Compound & Space group & Case & expt. & Method & Remark & Result \\
\hline
CuC$_{5}$N$_{3}$H$_{4}$S & P2$_{1}$, No. 4 & +1% (001) biaxial strain, out-of-plane dimension fixed & - & r2SCAN+D3(BJ) & doubtful & directional harmonic mean hole mass ⟨1/m$_{h}$*⟩⁻¹ 2.076 m0 \\
cubic lanthanum aluminate & - & (111) in-plane biaxial strain of -2% & - & GGA-PBE & doubtful & directional harmonic mean hole mass ⟨1/m$_{h}$*⟩⁻¹ 0.853 m0 \\
N2 Pb1 Si1 & P3m1, No. 156 & (0001) in-plane biaxial strain of -0.5% & - & PBE+rVV10L & - & directional harmonic mean hole mass ⟨1/m$_{h}$*⟩⁻¹ 0.415 m0 \\
Mo2 Se3 Te5 W2 & P3m1, No. 156 & uniaxial strain ε = -2% along [0001] & - & LDA & - & directional harmonic mean hole mass ⟨1/m$_{h}$*⟩⁻¹ 1.665 m0 \\
cubic barium zirconate & - & +3% (001) biaxial strain, out-of-plane dimension fixed & - & RPBE & doubtful & directional harmonic mean hole mass ⟨1/m$_{h}$*⟩⁻¹ 1.387 m0 \\
Br2 K1 Tl1 & P$\bar{3}$m1, No. 164 & - & - & r²SCAN & - & directional harmonic mean hole mass ⟨1/m$_{h}$*⟩⁻¹ 1.149 m0; polycrystalline shear modulus in the Voigt-Reuss-Hill approximation 6.84 GPa; Young's modulus E in the Hill approximation 18.16 GPa; second-order elastic constant C$_{11}$ 22.16 GPa; second-order elastic constant C$_{12}$ 14.35 GPa \\
Al2 In1 N4 Sc1 & P3m1, No. 156 & - & - & r²SCAN & - & directional harmonic mean hole mass ⟨1/m$_{h}$*⟩⁻¹ 0.610 m0; polycrystalline shear modulus in the Voigt-Reuss-Hill approximation 68.60 GPa; Young's modulus E in the Hill approximation 181.3 GPa; second-order elastic constant C$_{11}$ 277.8 GPa; second-order elastic constant C$_{12}$ 113.0 GPa \\
Ba2 O9 Sr1 Zr3 & Pmm2, No. 25 & - & - & GGA-PBE & doubtful & directional harmonic mean hole mass ⟨1/m$_{h}$*⟩⁻¹ 1.356 m0 \\
Al4 Ga1 N6 Y1 & Cm, No. 8 & (001) in-plane biaxial strain of +0.5% & - & rev-vdW-DF2 & doubtful & directional harmonic mean hole mass ⟨1/m$_{h}$*⟩⁻¹ 2.106 m0 \\
O7 Sc1 Si2 Y1 & C2, No. 5 & (001) in-plane biaxial strain of +1.5% & - & GGA-PBE & doubtful & directional harmonic mean hole mass ⟨1/m$_{h}$*⟩⁻¹ 2.286 m0 \\
Al2 Lu1 O6 Y1 & P4/mmm, No. 123 & in the LaYAl$_{2}$O$_{6}$ lattice & - & GGA-PBE & - & directional harmonic mean hole mass ⟨1/m$_{h}$*⟩⁻¹ 0.769 m0 \\
Cd2 Pb1 Se1 Te2 & Imm2, No. 44 & - & - & GGA-PBEsol & - & directional harmonic mean hole mass ⟨1/m$_{h}$*⟩⁻¹ 0.629 m0 \\
ordered Hf$_{0.5}$Zr$_{0.5}$Cl$_{4}$ & P2, No. 3 & (001) in-plane biaxial strain of -0.75% & - & PBE+D3(BJ) & doubtful & directional harmonic mean hole mass ⟨1/m$_{h}$*⟩⁻¹ 1.991 m0 \\
La1 O6 Sc1 Sn1 Ti1 & F$\bar{4}$3m, No. 216 & - & - & r²SCAN & doubtful & directional harmonic mean hole mass ⟨1/m$_{h}$*⟩⁻¹ 0.898 m0 \\
rock-salt SrS & Fm-3m & - & melting point = 2499 K (cubic) & r²SCAN & - & directional harmonic mean hole mass ⟨1/m$_{h}$*⟩⁻¹ 0.562 m0; melting temperature 2604 K \\
Zn2GaAl3O8 & Cm & - & - & LDA & doubtful & directional harmonic mean hole mass ⟨1/m$_{h}$*⟩⁻¹ 1.593 m0 \\